First-principles data

When Sc6CuAs2 in P-62m is calculated with DFT (r2SCAN), the electrons per atom (filled shells, As 4p) is 4.1 and the band centre from the Fermi level (filled shells, As 4p) is -3.70 eV.
We ran r²SCAN+rVV10 on C<sub>14</sub>H<sub>11</sub>N<sub>3</sub>S<sub>2</sub> in P-1 and found that its electrons per atom (filled shells, S 3p) is 4.1 and its band centre from the valence band top (filled shells, S 3p) is -2.36 eV.
We ran DFT (r2SCAN) on chalcopyrite TlCuSe<sub>2</sub> and found that its electrons per atom (filled shells, Tl 6s) is 1.3, its band centre from the Fermi level (filled shells, Tl 6s) is -6.69 eV, its electrons per atom (filled shells, Tl 6p) is 1.4, its electrons per atom (filled shells, Cu 3d) is 9.7, its band centre from the Fermi level (filled shells, Cu 3d) is -2.21 eV and its electrons per atom (filled shells, Se 4p) is 4.6.
When SrFe<sub>6</sub>Ge<sub>6</sub> in P6/mmm is calculated with DFT (r2SCAN), the electrons per atom (filled shells, Fe 3d) is 6.8, the band centre from the Fermi level (filled shells, Fe 3d) is -2.82 eV, the electrons per atom (filled shells, Ge 4s) is 1.5, the band centre from the Fermi level (filled shells, Ge 4s) is -9.04 eV, the electrons per atom (filled shells, Ge 4p) is 3.0 and the band centre from the Fermi level (filled shells, Ge 4p) is -3.70 eV.
We ran r²SCAN+rVV10 on Pb3OSeS in P21/m and found that its electrons per atom (filled shells, Pb 6s) is 1.8, its band centre from the valence band top (filled shells, Pb 6s) is -7.12 eV, its electrons per atom (filled shells, Pb 6p) is 1.3, its band centre from the valence band top (filled shells, Pb 6p) is -3.05 eV, its electrons per atom (filled shells, O 2p) is 4.9 and its band centre from the valence band top (filled shells, O 2p) is -3.30 eV.
When Zr<sub>2</sub>PdSb in P2<sub>1</sub>/m is calculated with DFT (r2SCAN), the electrons per atom (filled shells, Zr 4d) is 3.1, the band centre from the Fermi level (filled shells, Zr 4d) is -2.04 eV, the electrons per atom (filled shells, Pd 4d) is 9.1, the band centre from the Fermi level (filled shells, Pd 4d) is -3.94 eV, the electrons per atom (filled shells, Sb 5s) is 1.5 and the band centre from the Fermi level (filled shells, Sb 5s) is -10.43 eV.
We ran r²SCAN+rVV10 on C18H15Cl2NO3 in P-1 and found that its electrons per atom (filled shells, N 2p) is 3.5, its band centre from the valence band top (filled shells, N 2p) is -3.23 eV, its electrons per atom (filled shells, Cl 3p) is 5.1 and its band centre from the valence band top (filled shells, Cl 3p) is -3.03 eV.
We ran DFT (r2SCAN) on Ni<sub>2</sub>PtSb<sub>6</sub> in P-31m and found that its electrons per atom (filled shells, Sb 5p) is 3.3 and its band centre from the Fermi level (filled shells, Sb 5p) is -3.46 eV.